Sr2Pd2Ga3 (C2/m, monoclinic) was studied in DFT-r2SCAN, where its average QTAIM charge of Sr equals 1.32 e, its average QTAIM charge of Pd equals -1.04 e and its average QTAIM charge of Ga equals -0.19 e. LaRh3 (P63/mmc, hexagonal) was studied in DFT-r2SCAN, where its average QTAIM charge of La equals 1.47 e and its average QTAIM charge of Rh equals -0.49 e. Within r²SCAN+U, Sr2NiRuO6 (I4/m, tetragonal) is found to have an average QTAIM charge of Sr of 1.64 e, an average QTAIM charge of Ni of 1.41 e, an average QTAIM charge of Ru of 2.22 e and an average QTAIM charge of O of -1.15 e. Ta3SiN (Cmcm) was studied in DFT-r2SCAN, where its average QTAIM charge of Ta equals 1.09 e, its average QTAIM charge of Si equals -1.42 e and its average QTAIM charge of N equals -1.83 e. MoAgZn2 (P4/mmm, tetragonal) was studied in DFT-r2SCAN, where its average QTAIM charge of Mo equals 0.14 e, its average QTAIM charge of Ag equals -0.21 e and its average QTAIM charge of Zn equals 0.04 e. Within DFT-r2SCAN, La5MgZn6 (Immm, orthorhombic) is found to have an average QTAIM charge of La of 1.11 e, an average QTAIM charge of Mg of 1.42 e and an average QTAIM charge of Zn of -1.16 e. RaNb2F11 (Ibam, orthorhombic) was studied in DFT-r2SCAN, where its average QTAIM charge of Ra equals 1.84 e, its average QTAIM charge of Nb equals 2.98 e and its average QTAIM charge of F equals -0.71 e. Ca2RuAuN (P4/mmm, tetragonal) was studied in DFT-r2SCAN, where its average QTAIM charge of Ca equals 1.41 e, its average QTAIM charge of Ru equals -0.12 e, its average QTAIM charge of Au equals -1.25 e and its average QTAIM charge of N equals -1.45 e. Tl2SeO4 (P212121, orthorhombic) was studied in DFT-r2SCAN, where its average QTAIM charge of Tl equals 0.83 e, its average QTAIM charge of Se equals 2.91 e and its average QTAIM charge of O equals -1.14 e. BaGd2CoO5 (Immm, orthorhombic) was studied in r²SCAN+U, where its average QTAIM charge of Ba equals 1.55 e, its average QTAIM charge of Gd equals 2.08 e, its average QTAIM charge of Co equals 1.31 e and its average QTAIM charge of O equals -1.41 e. Heusler Co2MnSb (Fm-3m) was studied in DFT-r2SCAN, where its average QTAIM charge of Co equals -0.28 e, its average QTAIM charge of Mn equals 0.62 e and its average QTAIM charge of Sb equals -0.06 e. Within r²SCAN+rVV10, RbAgHgCl5 (C2/c, monoclinic) is found to have an average QTAIM charge of Rb of 0.89 e, an average QTAIM charge of Ag of 0.82 e, an average QTAIM charge of Hg of 0.90 e and an average QTAIM charge of Cl of -0.52 e. Ba2AgTl3 (Cm, monoclinic) was studied in DFT-r2SCAN, where its average QTAIM charge of Ba equals 1.23 e, its average QTAIM charge of Ag equals -0.59 e and its average QTAIM charge of Tl equals -0.62 e. Bi2CdNpO8 (Cmmm, orthorhombic) was studied in DFT-r2SCAN, where its average QTAIM charge of Bi equals 2.29 e, its average QTAIM charge of Cd equals 1.38 e, its average QTAIM charge of Np equals 2.82 e and its average QTAIM charge of O equals -1.10 e. Sr5CaAu6 (Immm, orthorhombic) was studied in DFT-r2SCAN, where its average QTAIM charge of Sr equals 1.35 e, its average QTAIM charge of Ca equals 1.40 e and its average QTAIM charge of Au equals -1.36 e. Within DFT-r2SCAN, RbNdTa2O7 (P4/mmm, tetragonal) is found to have an average QTAIM charge of Rb of 0.90 e, an average QTAIM charge of Nd of 2.26 e, an average QTAIM charge of Ta of 2.98 e and an average QTAIM charge of O of -1.30 e. La2RhPt6B (R-3m, rhombohedral) was studied in DFT-r2SCAN, where its average QTAIM charge of La equals 1.70 e, its average QTAIM charge of Rh equals -0.32 e, its average QTAIM charge of Pt equals -0.57 e and its average QTAIM charge of B equals 0.35 e. C15H13Cl2CoN5S (P-1, triclinic) was studied in r²SCAN+rVV10, where its average QTAIM charge of Co equals 1.17 e, its average QTAIM charge of C equals 0.15 e, its average QTAIM charge of N equals -0.64 e, its average QTAIM charge of H equals 0.10 e, its average QTAIM charge of S equals -0.12 e and its average QTAIM charge of Cl equals -0.68 e. CaZn2F6 (C2/m) was studied in DFT-r2SCAN, where its average QTAIM charge of Ca equals 1.72 e, its average QTAIM charge of Zn equals 1.52 e and its average QTAIM charge of F equals -0.79 e. Ca2Bi3 (Pnna, orthorhombic) was studied in r²SCAN+rVV10, where its average QTAIM charge of Ca equals 1.39 e and its average QTAIM charge of Bi equals -0.93 e. Within r²SCAN+rVV10, NbSe2ICl (P-1, triclinic) is found to have an average QTAIM charge of Nb of 1.62 e, an average QTAIM charge of Se of -0.27 e, an average QTAIM charge of I of -0.43 e and an average QTAIM charge of Cl of -0.65 e. Mg8Ir2Pt (Immm, orthorhombic) was studied in DFT-r2SCAN, where its average QTAIM charge of Mg equals 1.52 e, its average QTAIM charge of Ir equals -4.19 e and its average QTAIM charge of Pt equals -3.77 e. Within DFT-r2SCAN, La4PtAg3 (P4/mmm, tetragonal) is found to have an average QTAIM charge of La of 1.37 e, an average QTAIM charge of Pt of -1.73 e and an average QTAIM charge of Ag of -1.25 e. Within DFT-r2SCAN, CuZnSe2 (R3m, rhombohedral) is found to have an average QTAIM charge of Cu of 0.51 e, an average QTAIM charge of Zn of 0.80 e and an average QTAIM charge of Se of -0.66 e.